Task: estimate the r²SCAN result for the (11-20) surface of D019 Fe3Sn (space group P63/mmc).
Answer: work function φ 4.15 eV